First-principles data

[mBEEF] PtTa2Se6 (space group C2/m) (remark: doubtful: it includes the strain energy of another functional's geometry): formation energy from the elements = -0.6 eV/atom
[hybrid DFT (HSE06)] B2 PdAl (space group Pm-3m), Au substituting for Pd, 1 in 16: substitutional energy = 1.3 eV
[SG4] β-strontium carbodiimide (11-20) (space group R-3m), 5.9 Å thick: E_vac − E_CBM = 1.3 eV
[hybrid DFT (HSE06)] alpha-uranium tetrafluoride oxide: computed largest E_g near the Fermi energy = 4.768 eV, computed HOMO-LUMO gap = 4.768 eV
[BEEF-vdW] Ba2HfSe4 (space group I4/mmm): computed energy band gap = 0.6 eV
[MACE-MPA-0 (machine-learned potential)] Cu5In (10-10) (space group P-62m), 11.9 Å thick: specific surface energy = 1.4 J m⁻²
[SevenNet-0 (machine-learned potential)] AuAg8In3 (space group P3m1), neutral In on the Au site, 48-atom supercell, elemental reference states: ΔE_f = -0.4 eV
[DFT-PBEsol] manganese aluminum (space group P4/mmm): near-Fermi-level density of states (DOS, window half-width ≈ 0.4 eV) = 0.597 states/eV per atom, DOS spin polarization near E_F = -40.50 %, largest atomic spin magnetic moment = 2.281 μB; vs experimental value: MnAl (τ, P4/mmm): ordered moment 1.94 μB (for Mn)
[rVV10] ZrSnSe4 (space group P21/m): wavenumber of the lowest-lying optical phonon at the Brillouin zone centre (negative if imaginary) = 38.28 cm-1
[r2SCAN+rVV10] TaSn2PtSe8 (space group Pm), 2D sheet, layer count 1 (remark: doubtful: it includes the strain energy of another functional's geometry): formation energy from the elements = -0.5 eV/atom
[hybrid DFT (HSE06)] AgAlSnSe4 (space group Imma): computed largest E_g near the Fermi energy = 0.717 eV, computed HOMO-LUMO gap = 0.717 eV; vs experimental value: AgAlSnSe4 (tetragonal): band gap 1.85 eV
[DFT-PBEsol] barium zirconium oxide (space group I4/mcm), C incorporated on the O sublattice (6-fold site), 16.7% C doping: net spin magnetisation per cell = 2 μB, largest atomic spin magnetic moment = 0.723 μB
[hybrid DFT (HSE06)] Ge2Si2C (space group Imm2), Al incorporated on the Si sublattice (site 1 of 4), 1 in every 20 substituted: near-Fermi-level density of states (DOS, window half-width ≈ 0.4 eV) = 0.075 states/eV per atom
[MACE-MPA-0 (machine-learned potential)] La2Ni4AuSb3 (space group P-4m2): atomic volume = 20 Å³/atom
[hybrid DFT (HSE06)] K2NaCrH6 (space group Fm-3m), neutral H vacancy, 30-atom cell, from the pure elements (remark: doubtful: it includes the strain energy of another functional's geometry): ΔE_f = 0.8 eV
[GAM] Pd7Au5 (100) (space group C2/m), 19.2 Å thick: work function = 5.0 eV